Simulation summary

α-quartz silica, Sn–Li complex (Sn<sub>Si</sub>–Li<sub>i</sub>), in its lowest form at each charge / DD-r2SCAN (remark: not checked against measurements) / lowest eigenvalue of the elastic dipole tensor in charge state +1, with the Fermi level at the VBM (positive for lattice expansion) 0.7 eV / middle eigenvalue of the elastic dipole tensor, charge state +1, E<sub>F</sub> at the valence band maximum (positive for lattice expansion) 1.4 eV / P<sub>1</sub> in the +1 charge state for E<sub>F</sub> = E<sub>v</sub> (elastic dipole principal values ordered P<sub>1</sub> ≥ P<sub>2</sub> ≥ P<sub>3</sub>, positive for dilatation of the crystal) 8.8 eV
diamond cubic Si (space group Fd-3m), S on Si's site next to interstitial H, in its lowest form at each charge / DD-r2SCAN / lowest eigenvalue of the elastic dipole tensor in charge state +1, with the Fermi level at the VBM (positive for lattice expansion) 1.0 eV / middle eigenvalue of the elastic dipole tensor, charge state +1, E<sub>F</sub> at the valence band maximum (positive for lattice expansion) 1.0 eV / P<sub>1</sub> in the +1 charge state for E<sub>F</sub> = E<sub>v</sub> (elastic dipole principal values ordered P<sub>1</sub> ≥ P<sub>2</sub> ≥ P<sub>3</sub>, positive for dilatation of the crystal) 7.6 eV
zinc telluride (ZnTe) (space group F-43m, No. 216), vacant Te site (Va<sub>Te</sub>), in its lowest form at each charge / DD-r2SCAN (remark: not checked against measurements) / minimum principal component of the elastic dipole tensor for q = 0 (positive = expansive) -9.2 eV / middle principal value of the elastic dipole tensor P<sub>ij</sub> at q = 0 (positive = expands the crystal) -2.4 eV / maximum eigenvalue of the elastic dipole tensor P<sub>ij</sub> for q = 0 (positive = expansive) -1.6 eV
zinc-blende cadmium telluride (space group F-43m, No. 216), As–Cl complex (As<sub>Te</sub>–Cl<sub>Te</sub>), in its lowest form at each charge / DFT-r2SCAN (remark: not checked against measurements) / minimum principal component of the elastic dipole tensor for q = 0 (positive = expansive) -4.8 eV / middle principal value of the elastic dipole tensor P<sub>ij</sub> at q = 0 (positive = expands the crystal) -4.7 eV / maximum eigenvalue of the elastic dipole tensor P<sub>ij</sub> for q = 0 (positive = expansive) -2.5 eV
baddeleyite-type hafnium oxide, Sc–Sc complex (Sc<sub>Hf</sub>–Sc<sub>Hf</sub>), in its lowest form at each charge / DD-r2SCAN (remark: the pair may not be bound; not checked against measurements) / lowest eigenvalue of the elastic dipole tensor in charge state -2, with the Fermi level at the VBM (positive for lattice expansion) -1.6 eV / middle eigenvalue of the elastic dipole tensor, charge state -2, E<sub>F</sub> at the valence band maximum (positive for lattice expansion) 0.4 eV / P<sub>1</sub> in the -2 charge state for E<sub>F</sub> = E<sub>v</sub> (elastic dipole principal values ordered P<sub>1</sub> ≥ P<sub>2</sub> ≥ P<sub>3</sub>, positive for dilatation of the crystal) 8.8 eV
wurtzite aluminum nitride (space group P6<sub>3</sub>mc, No. 186), Ge–Mg complex (Ge<sub>Al</sub>–Mg<sub>Al</sub>), in its lowest form at each charge / HSEsol (remark: not checked against measurements) / lowest eigenvalue of the elastic dipole tensor in charge state +1, with the Fermi level at the VBM (positive for lattice expansion) 5.5 eV / middle eigenvalue of the elastic dipole tensor, charge state +1, E<sub>F</sub> at the valence band maximum (positive for lattice expansion) 5.8 eV / P<sub>1</sub> in the +1 charge state for E<sub>F</sub> = E<sub>v</sub> (elastic dipole principal values ordered P<sub>1</sub> ≥ P<sub>2</sub> ≥ P<sub>3</sub>, positive for dilatation of the crystal) 10.4 eV
diamond-cubic germanium, Ga–N complex (Ga<sub>Ge</sub>–N<sub>Ge</sub>), in its lowest form at each charge / DFT-HSE06 / lowest eigenvalue of the elastic dipole tensor in charge state -1, with the Fermi level at the VBM (positive for lattice expansion) -11.7 eV / middle eigenvalue of the elastic dipole tensor, charge state -1, E<sub>F</sub> at the valence band maximum (positive for lattice expansion) -9.3 eV / P<sub>1</sub> in the -1 charge state for E<sub>F</sub> = E<sub>v</sub> (elastic dipole principal values ordered P<sub>1</sub> ≥ P<sub>2</sub> ≥ P<sub>3</sub>, positive for dilatation of the crystal) -9.3 eV
zinc-blende gallium antimonide, Si–Te complex (Si<sub>Sb</sub>–Te<sub>Sb</sub>), in its lowest form at each charge / DFT-HSE06 (remark: not checked against measurements) / minimum principal component of the elastic dipole tensor for q = 0 (positive = expansive) -3.9 eV / middle principal value of the elastic dipole tensor P<sub>ij</sub> at q = 0 (positive = expands the crystal) -3.9 eV / maximum eigenvalue of the elastic dipole tensor P<sub>ij</sub> for q = 0 (positive = expansive) -3.6 eV
monoclinic zirconia, Cl–Sc complex (Cl<sub>O</sub>–Sc<sub>Zr</sub>), in its lowest form at each charge / DD-r2SCAN (remark: the supercell may bias an open shell's anisotropy; unreliable, as a carrier is only weakly bound; not checked against measurements) / lowest eigenvalue of the elastic dipole tensor in charge state -1, with the Fermi level at the VBM (positive for lattice expansion) 2.4 eV / middle eigenvalue of the elastic dipole tensor, charge state -1, E<sub>F</sub> at the valence band maximum (positive for lattice expansion) 9.7 eV / P<sub>1</sub> in the -1 charge state for E<sub>F</sub> = E<sub>v</sub> (elastic dipole principal values ordered P<sub>1</sub> ≥ P<sub>2</sub> ≥ P<sub>3</sub>, positive for dilatation of the crystal) 18.3 eV
cubic Sc2O3 (space group Ia-3), Al on Sc's site next to Zr on Sc's site, in its lowest form at each charge / DFT-HSE06 (remark: not checked against measurements) / lowest eigenvalue of the elastic dipole tensor in charge state +1, with the Fermi level at the VBM (positive for lattice expansion) -8.3 eV / middle eigenvalue of the elastic dipole tensor, charge state +1, E<sub>F</sub> at the valence band maximum (positive for lattice expansion) -8.1 eV / P<sub>1</sub> in the +1 charge state for E<sub>F</sub> = E<sub>v</sub> (elastic dipole principal values ordered P<sub>1</sub> ≥ P<sub>2</sub> ≥ P<sub>3</sub>, positive for dilatation of the crystal) -6.7 eV
alpha-alumina, Rh at an interstitial site (Rh<sub>i</sub>), in its lowest form at each charge / DD-r2SCAN (remark: the supercell may bias an open shell's anisotropy; not checked against measurements) / lowest eigenvalue of the elastic dipole tensor in charge state +1, with the Fermi level at the VBM (positive for lattice expansion) 23.2 eV / middle eigenvalue of the elastic dipole tensor, charge state +1, E<sub>F</sub> at the valence band maximum (positive for lattice expansion) 23.2 eV / P<sub>1</sub> in the +1 charge state for E<sub>F</sub> = E<sub>v</sub> (elastic dipole principal values ordered P<sub>1</sub> ≥ P<sub>2</sub> ≥ P<sub>3</sub>, positive for dilatation of the crystal) 38.1 eV
bixbyite indium oxide (space group Ia-3, No. 206), Mg–Ti complex (Mg<sub>In</sub>–Ti<sub>In</sub>), in its lowest form at each charge / DFT-r2SCAN (remark: not checked against measurements) / minimum principal component of the elastic dipole tensor for q = 0 (positive = expansive) -14.0 eV / middle principal value of the elastic dipole tensor P<sub>ij</sub> at q = 0 (positive = expands the crystal) -13.2 eV / maximum eigenvalue of the elastic dipole tensor P<sub>ij</sub> for q = 0 (positive = expansive) -12.5 eV
wurtzite gallium nitride (space group P6<sub>3</sub>mc, No. 186), Nb dopant on a Ga site (Nb<sub>Ga</sub>), in its lowest form at each charge / HSEsol (remark: not checked against measurements) / lowest eigenvalue of the elastic dipole tensor in charge state +1, with the Fermi level at the VBM (positive for lattice expansion) 2.4 eV / middle eigenvalue of the elastic dipole tensor, charge state +1, E<sub>F</sub> at the valence band maximum (positive for lattice expansion) 8.8 eV / P<sub>1</sub> in the +1 charge state for E<sub>F</sub> = E<sub>v</sub> (elastic dipole principal values ordered P<sub>1</sub> ≥ P<sub>2</sub> ≥ P<sub>3</sub>, positive for dilatation of the crystal) 11.4 eV
rutile tin dioxide (space group P4<sub>2</sub>/mnm, No. 136), Nb–vacancy complex (Nb<sub>Sn</sub>–Va<sub>Sn</sub>), in the lowest form on its migration path / DFT-PBEsol (remark: not checked against measurements) / lowest eigenvalue of the elastic dipole tensor in charge state -3, with the Fermi level at the VBM (positive for lattice expansion) 3.4 eV / middle eigenvalue of the elastic dipole tensor, charge state -3, E<sub>F</sub> at the valence band maximum (positive for lattice expansion) 9.0 eV / P<sub>1</sub> in the -3 charge state for E<sub>F</sub> = E<sub>v</sub> (elastic dipole principal values ordered P<sub>1</sub> ≥ P<sub>2</sub> ≥ P<sub>3</sub>, positive for dilatation of the crystal) 9.8 eV
carbon (C) (space group Fd-3m, No. 227), Be–Be complex (Be<sub>C</sub>–Be<sub>C</sub>), in its lowest form at each charge / DFT-r2SCAN / minimum principal component of the elastic dipole tensor for q = 0 (positive = expansive) 1.9 eV / middle principal value of the elastic dipole tensor P<sub>ij</sub> at q = 0 (positive = expands the crystal) 25.6 eV / maximum eigenvalue of the elastic dipole tensor P<sub>ij</sub> for q = 0 (positive = expansive) 25.6 eV
β-gallium oxide (space group C2/m, No. 12), Fe–Si complex (Fe<sub>Ga</sub>–Si<sub>Ga</sub>), in its lowest form at each charge / DFT-HSE06 (remark: the supercell may bias an open shell's anisotropy; not checked against measurements) / minimum principal component of the elastic dipole tensor for q = 0 (positive = expansive) -2.3 eV / middle principal value of the elastic dipole tensor P<sub>ij</sub> at q = 0 (positive = expands the crystal) 0.5 eV / maximum eigenvalue of the elastic dipole tensor P<sub>ij</sub> for q = 0 (positive = expansive) 2.3 eV
cubic yttrium oxide, Ca–vacancy complex (Ca<sub>Y</sub>–Va<sub>Y</sub>), in the lowest form on its migration path / DFT-PBEsol (remark: the pair may not be bound; a rival form or path lies close; not checked against measurements) / lowest eigenvalue of the elastic dipole tensor in charge state -4, with the Fermi level at the VBM (positive for lattice expansion) 13.5 eV / middle eigenvalue of the elastic dipole tensor, charge state -4, E<sub>F</sub> at the valence band maximum (positive for lattice expansion) 13.7 eV / P<sub>1</sub> in the -4 charge state for E<sub>F</sub> = E<sub>v</sub> (elastic dipole principal values ordered P<sub>1</sub> ≥ P<sub>2</sub> ≥ P<sub>3</sub>, positive for dilatation of the crystal) 24.0 eV
rhombohedral perovskite lanthanum aluminate, Sr dopant on a La site (Sr<sub>La</sub>), in its lowest form at each charge / DFT-r2SCAN (remark: rough, as the host's stress is far from linear; not checked against measurements) / lowest eigenvalue of the elastic dipole tensor in charge state -1, with the Fermi level at the VBM (positive for lattice expansion) -0.4 eV / middle eigenvalue of the elastic dipole tensor, charge state -1, E<sub>F</sub> at the valence band maximum (positive for lattice expansion) -0.4 eV / P<sub>1</sub> in the -1 charge state for E<sub>F</sub> = E<sub>v</sub> (elastic dipole principal values ordered P<sub>1</sub> ≥ P<sub>2</sub> ≥ P<sub>3</sub>, positive for dilatation of the crystal) 1.1 eV
wurtzite beryllium oxide (space group P6<sub>3</sub>mc, No. 186), Cd–vacancy complex (Cd<sub>Be</sub>–Va<sub>Be</sub>), in the lowest form on its migration path / DFT-r2SCAN (remark: a rival form or path lies close; not checked against measurements) / lowest eigenvalue of the elastic dipole tensor in charge state -2, with the Fermi level at the VBM (positive for lattice expansion) 17.0 eV / middle eigenvalue of the elastic dipole tensor, charge state -2, E<sub>F</sub> at the valence band maximum (positive for lattice expansion) 31.7 eV / P<sub>1</sub> in the -2 charge state for E<sub>F</sub> = E<sub>v</sub> (elastic dipole principal values ordered P<sub>1</sub> ≥ P<sub>2</sub> ≥ P<sub>3</sub>, positive for dilatation of the crystal) 34.7 eV
ordered Hf<sub>0.5</sub>Zr<sub>0.5</sub>O<sub>2</sub> (space group Pc, No. 7), N–Y complex (N<sub>O</sub>–Y<sub>Zr</sub>), an ordered alloy, in its lowest form at each charge / DFT-HSE06 (remark: not checked against measurements) / lowest eigenvalue of the elastic dipole tensor in charge state +2, with the Fermi level at the VBM (positive for lattice expansion) 10.2 eV / middle eigenvalue of the elastic dipole tensor, charge state +2, E<sub>F</sub> at the valence band maximum (positive for lattice expansion) 18.1 eV / P<sub>1</sub> in the +2 charge state for E<sub>F</sub> = E<sub>v</sub> (elastic dipole principal values ordered P<sub>1</sub> ≥ P<sub>2</sub> ≥ P<sub>3</sub>, positive for dilatation of the crystal) 20.1 eV
wurtzite zinc oxide, Ag–S complex (Ag<sub>Zn</sub>–S<sub>O</sub>), in its lowest form at each charge / DFT-HSE06 (remark: not checked against measurements) / lowest eigenvalue of the elastic dipole tensor in charge state -1, with the Fermi level at the VBM (positive for lattice expansion) 14.6 eV / middle eigenvalue of the elastic dipole tensor, charge state -1, E<sub>F</sub> at the valence band maximum (positive for lattice expansion) 16.1 eV / P<sub>1</sub> in the -1 charge state for E<sub>F</sub> = E<sub>v</sub> (elastic dipole principal values ordered P<sub>1</sub> ≥ P<sub>2</sub> ≥ P<sub>3</sub>, positive for dilatation of the crystal) 16.8 eV
zinc-blende gallium arsenide, C–S complex (C<sub>As</sub>–S<sub>As</sub>), in its lowest form at each charge / DFT-r2SCAN / minimum principal component of the elastic dipole tensor for q = 0 (positive = expansive) -14.1 eV / middle principal value of the elastic dipole tensor P<sub>ij</sub> at q = 0 (positive = expands the crystal) -14.1 eV / maximum eigenvalue of the elastic dipole tensor P<sub>ij</sub> for q = 0 (positive = expansive) -12.3 eV
cuprous oxide (Cu<sub>2</sub>O) (space group Pn-3m, No. 224), Zn–vacancy complex (Zn<sub>Cu</sub>–Va<sub>O</sub>), in its lowest form at each charge / DD-r2SCAN (remark: not checked against measurements) / lowest eigenvalue of the elastic dipole tensor in charge state -1, with the Fermi level at the VBM (positive for lattice expansion) -11.9 eV / middle eigenvalue of the elastic dipole tensor, charge state -1, E<sub>F</sub> at the valence band maximum (positive for lattice expansion) -10.9 eV / P<sub>1</sub> in the -1 charge state for E<sub>F</sub> = E<sub>v</sub> (elastic dipole principal values ordered P<sub>1</sub> ≥ P<sub>2</sub> ≥ P<sub>3</sub>, positive for dilatation of the crystal) -9.5 eV
zircon-type hafnium silicate, B–N complex (B<sub>Si</sub>–N<sub>O</sub>), in its lowest form at each charge / DD-r2SCAN (remark: the supercell may bias an open shell's anisotropy; not checked against measurements) / lowest eigenvalue of the elastic dipole tensor in charge state -1, with the Fermi level at the VBM (positive for lattice expansion) -9.5 eV / middle eigenvalue of the elastic dipole tensor, charge state -1, E<sub>F</sub> at the valence band maximum (positive for lattice expansion) -7.4 eV / P<sub>1</sub> in the -1 charge state for E<sub>F</sub> = E<sub>v</sub> (elastic dipole principal values ordered P<sub>1</sub> ≥ P<sub>2</sub> ≥ P<sub>3</sub>, positive for dilatation of the crystal) -2.4 eV
argutite (germanium dioxide), Os dopant on a Ge site (Os<sub>Ge</sub>), in its lowest form at each charge / DFT-HSE06 (remark: not checked against measurements) / lowest eigenvalue of the elastic dipole tensor in charge state +2, with the Fermi level at the VBM (positive for lattice expansion) 5.2 eV / middle eigenvalue of the elastic dipole tensor, charge state +2, E<sub>F</sub> at the valence band maximum (positive for lattice expansion) 6.6 eV / P<sub>1</sub> in the +2 charge state for E<sub>F</sub> = E<sub>v</sub> (elastic dipole principal values ordered P<sub>1</sub> ≥ P<sub>2</sub> ≥ P<sub>3</sub>, positive for dilatation of the crystal) 15.6 eV
disilicon dinitride oxide (Si<sub>2</sub>N<sub>2</sub>O) (space group Cmc2<sub>1</sub>, No. 36), N–H complex (N<sub>O</sub>–H<sub>i</sub>), in its lowest form at each charge / HSEsol (remark: the supercell may bias an open shell's anisotropy; not checked against measurements) / lowest eigenvalue of the elastic dipole tensor in charge state +1, with the Fermi level at the VBM (positive for lattice expansion) -2.2 eV / middle eigenvalue of the elastic dipole tensor, charge state +1, E<sub>F</sub> at the valence band maximum (positive for lattice expansion) -1.4 eV / P<sub>1</sub> in the +1 charge state for E<sub>F</sub> = E<sub>v</sub> (elastic dipole principal values ordered P<sub>1</sub> ≥ P<sub>2</sub> ≥ P<sub>3</sub>, positive for dilatation of the crystal) -0.1 eV
CaF2 (space group Fm-3m), interstitial F next to interstitial F, in its lowest form at each charge / DFT-HSE06 (remark: the spin is unsure; the supercell may bias an open shell's anisotropy; not checked against measurements) / lowest eigenvalue of the elastic dipole tensor in charge state +1, with the Fermi level at the VBM (positive for lattice expansion) 9.6 eV / middle eigenvalue of the elastic dipole tensor, charge state +1, E<sub>F</sub> at the valence band maximum (positive for lattice expansion) 11.2 eV / P<sub>1</sub> in the +1 charge state for E<sub>F</sub> = E<sub>v</sub> (elastic dipole principal values ordered P<sub>1</sub> ≥ P<sub>2</sub> ≥ P<sub>3</sub>, positive for dilatation of the crystal) 11.6 eV
4H-silicon carbide (space group P6<sub>3</sub>mc, No. 186), Be dopant on a Si site neighboring a vanadium dopant on a Si site, in its lowest form at each charge / DD-r2SCAN (remark: not checked against measurements) / lowest eigenvalue of the elastic dipole tensor in charge state -2, with the Fermi level at the VBM (positive for lattice expansion) 2.3 eV / middle eigenvalue of the elastic dipole tensor, charge state -2, E<sub>F</sub> at the valence band maximum (positive for lattice expansion) 4.9 eV / P<sub>1</sub> in the -2 charge state for E<sub>F</sub> = E<sub>v</sub> (elastic dipole principal values ordered P<sub>1</sub> ≥ P<sub>2</sub> ≥ P<sub>3</sub>, positive for dilatation of the crystal) 6.7 eV
zinc-blende indium phosphide (space group F-43m, No. 216), S–H complex (S<sub>P</sub>–H<sub>i</sub>), in its lowest form at each charge / DFT-r2SCAN (remark: the pair may not be bound) / lowest eigenvalue of the elastic dipole tensor in charge state +2, with the Fermi level at the VBM (positive for lattice expansion) 6.7 eV / middle eigenvalue of the elastic dipole tensor, charge state +2, E<sub>F</sub> at the valence band maximum (positive for lattice expansion) 7.0 eV / P<sub>1</sub> in the +2 charge state for E<sub>F</sub> = E<sub>v</sub> (elastic dipole principal values ordered P<sub>1</sub> ≥ P<sub>2</sub> ≥ P<sub>3</sub>, positive for dilatation of the crystal) 9.7 eV
rock-salt magnesium oxide, Ga–Sc complex (Ga<sub>Mg</sub>–Sc<sub>Mg</sub>), in its lowest form at each charge / DFT-r2SCAN (remark: not checked against measurements) / minimum principal component of the elastic dipole tensor for q = 0 (positive = expansive) 10.5 eV / middle principal value of the elastic dipole tensor P<sub>ij</sub> at q = 0 (positive = expands the crystal) 15.4 eV / maximum eigenvalue of the elastic dipole tensor P<sub>ij</sub> for q = 0 (positive = expansive) 20.1 eV
anatase TiO2 (space group I41/amd), interstitial Pt, in the lowest form on its migration path / DFT-r2SCAN (remark: not checked against measurements) / lowest eigenvalue of the elastic dipole tensor in charge state +2, with the Fermi level at the VBM (positive for lattice expansion) 12.3 eV / middle eigenvalue of the elastic dipole tensor, charge state +2, E<sub>F</sub> at the valence band maximum (positive for lattice expansion) 14.7 eV / P<sub>1</sub> in the +2 charge state for E<sub>F</sub> = E<sub>v</sub> (elastic dipole principal values ordered P<sub>1</sub> ≥ P<sub>2</sub> ≥ P<sub>3</sub>, positive for dilatation of the crystal) 14.7 eV
boron nitride (BN) (space group F-43m, No. 216), C–Mg complex (C<sub>N</sub>–Mg<sub>B</sub>), in its lowest form at each charge / DD-r2SCAN (remark: not checked against measurements) / minimum principal component of the elastic dipole tensor for q = 0 (positive = expansive) 21.0 eV / middle principal value of the elastic dipole tensor P<sub>ij</sub> at q = 0 (positive = expands the crystal) 30.9 eV / maximum eigenvalue of the elastic dipole tensor P<sub>ij</sub> for q = 0 (positive = expansive) 30.9 eV